Calculated properties

V_N–Cl complex near the Al2O3/Al0.25Ga0.75N(0001) interface, distance from interface 1 1.5 Å, within Al0.25Ga0.75N, (0001) Ga-face in contact with Al2O3 / HISS (remark: one site in one model; shallow levels aren't counted) / stable charge with the Fermi level at the VBM of Al0.25Ga0.75N 2 e / stable charge with the Fermi level at the CBM of Al0.25Ga0.75N 0.00 e
glassy GeS2, reaction Ge-S + HCl → Ge-Cl + H-S of one molecule with one Ge-S bond, for one 2.15 Å Ge–S bond chosen for its low-energy transition state, attacked Ge coordinated by 3 S, leaving S by 2 Ge, Ge–S–Ge angle 105° / rev-vdW-DF2 on r2SCAN+rVV10 geometries (remark: the same calculation in r2SCAN+rVV10 missed its lab check on reaction energies; a learned potential made the glass; other bonds change too; the molecule splits at another bond first; includes a settling of the glass itself) / reaction energy (from the free gas and the empty glass, negative if favourable) -1.08 eV
C interstitial near the amorphous Al2O3/amorphous InGaZn4O7 interface, 0.1 Å into the amorphous Al2O3 from interface 2, bonded to 2 O + 1 Zn at charge +3, bonded to 1 Ga + 1 O + 1 Zn at charge 0 / HSE (remark: one site in one model; the defect moves or rebonds away from this site) / net spin moment (charge state +2) 0.00 μB / length of the C atom's shortest bond, to O (charge state +2) 1.277 Å / intrinsic atomic orbital (IAO) charge of the C atom (charge state +2) 0.13 e
ZrO2 (P42/nmc), Li on Zr's site / r²SCAN (remark: this charge state isn't settled) / distance from the Li atom to its nearest neighbour, O (charge +3) 1.87 Å / displacement of the Li atom from the lattice site (charge +3) 0.58 Å / displacement of the Li atom from the lattice site (charge +2) 0.55 Å / distance from the Li atom to its nearest neighbour, O (charge 0) 1.90 Å / displacement of the Li atom from the lattice site (charge 0) 0.55 Å
WC (tungsten monocarbide) (#187), Cl in an interstitial position, Cl pushes one C aside and takes its lattice position, Cl2 atmosphere at 1 bar, barring compound formation / RPBE on rescaled r2SCAN geometries (remark: not checked against measurements; the small cell strains the interstitial, raising its energy) / log10 of the solubility in Cl atoms per host atom (100 °C) -123.7 / log10 of the solubility in Cl atoms per host atom (400 °C) -70.6 / log10 of the solubility in Cl atoms per host atom (800 °C) -45.9
amorphous ternary oxide containing indium and gallium in a mole ratio of 3 to 1, O atom (bonded to 1 In and 2 Ga at 1.81 to 2.13 Å), pristine, quenched model 8 / LAK on r2SCAN geometries (remark: such values missed their lab check; a learned potential made the glass) / quadrupole coupling C_Q of ¹⁷O 5.77 MHz
fluorite calcium difluoride, Br in an interstitial position, at the energy minimum of the migration path / HSE (remark: not checked against measurements) / relaxation volume (charge +1, Fermi level at the valence band top) 34.8 Å³ / relaxation volume (charge +1, Fermi level at the conduction band bottom) 47.0 Å³
hydroxylated wz-ZnO(0001) (5.6 μ-OH nm⁻²), N atom (bonded to 3 Si, and to Zn of the surface) of intact adsorbed trisilylamine, areal coverage of 0.92 per square nanometer / HSE06 ΔSCF on r2SCAN+rVV10 geometries (remark: not checked against measurements; the slab has an unscreened polarization field; at best metastable, as a reacted form is lower; a bond of the surface opens) / core-level N 1s binding-energy shift (relative to N bonded to 3 Si in gaseous SiH3(NSi2H6)) -2.75 eV
the reaction CH3CH2OH* → CH3CHOH* + H* on Ru(0001) precovered with 3.1 Me-amd per nm², 1.59 nm² cell, Me-amd: N,N'-dimethylacetamidinate / optB88-vdW//rev-vdW-DF2 (remark: the same calculation in rev-vdW-DF2 missed its lab check on clean surfaces' barriers) / activation barrier from the adsorbed reactant 1.18 eV / reverse activation barrier from the separately adsorbed products 0.74 eV / energy of the transition state relative to the gas-phase reactant 0.65 eV
GaAs (F-43m), S on As's site at the As core of the Frank partial of vacancy type, Burgers vector 1/3⟨111⟩, line along ⟨110⟩, fault plane (111), lowest core structure found, one defect per 16.0 Å of line / r²SCAN (remark: this method missed its lab check in Si; the clean core has a lower form, which was corrected for; includes the potential of a charged line, which depends on the cell) / binding energy to the dislocation (positive if they attract, Fermi level 0.09 eV above the valence band) 0.84 eV / binding energy to the dislocation (positive if they attract, Fermi level 0.85 eV above the valence band) 1.21 eV
hydroxylated β-Ga2O3(010) (5.8 terminal OH/nm², 5.8 bridging OH/nm²), surface O atom (bonded to 2 Ga, and to Zr of the adsorbate; 1.6 Å below the adsorbate-free surface's top heavy atom) beside the adsorbed product of the step O-H* + Zr(NMe2)4 → O-Zr(NMe2)3* + HNMe2, areal coverage of 0.73 per square nanometer / r2SCAN on r2SCAN+rVV10 geometries (remark: the product may have lower forms) / Bader charge of O (ground state) -1.31 e / Bader charge of O (with the core hole, counting its charge) -0.79 e
w-aluminium nitride, Al-site Mn, spin state with total moment 4 μB for defect charge 0 and 5 μB for defect charge -1 / HISS (remark: this method missed its lab check) / transition level above valence band (0/-1) 2.49 eV / transition level below conduction band (0/-1) 4.13 eV; vs measured: AlN (P63mc): defect level above the valence band = 2.6 eV (for Mn, deep acceptor, photoionization absorption bands)
amorphous In-Zn oxide (In:Zn = 2:1), In atom (bonded to 5 O; 2.98 Å from the defect) at an O vacancy (charge +2; the missing O was bonded to 2 In and 1 Zn; nearest metals In at 2.4 Å, Zn at 2.6 Å, In at 2.8 Å, In at 3.0 Å and In at 3.1 Å) / r²SCAN (remark: such values missed their lab check, which had only other elements; a learned potential made the glass) / quadrupole coupling C_Q of ¹¹⁵In 149 MHz / field-gradient asymmetry η 0.63
reaction Ni(CH2CHCH2)(Cp)* → Ni(cyclo[CCHCHCHCH])(CH2CHCH2)* + H* on Ni/Si-terminated NiSi(111) precovered with 2.6 H per nm², lateral cell area: 1.16 nm² / optB88-vdW//rev-vdW-DF2 (remark: the same calculation in rev-vdW-DF2 missed its lab check on clean surfaces' barriers; the layer rearranges into a higher form than its reference, and a lower one may exist; any barrier to entering the layer is left out) / energy of the transition state relative to the gas-phase reactant -0.33 eV
perovskite SrTiO3:Ba,Zr (1 Ba_Sr + 1 Zr_Ti per 8 f.u.), one quasi-random cell, stress-free, space group R3 / DD-PBE0 on r2SCAN+rVV10 geometries (remark: not checked against measurements) / calculated band gap 3.81 eV
Pbca ZrO2 with 12.5% Al on the cation sublattice, charge-compensating vacancies on 3.12% of O sites and plane-by-plane dopant filling of adjacent cation planes perpendicular to the polar phase's c axis, σ = 0, Zr28Al4O62 supercell / GGA-PBEsol (remark: not checked against measurements; the polar phase is strongly distorted) / energy relative to the polar Pca21 phase 20.8 meV per formula unit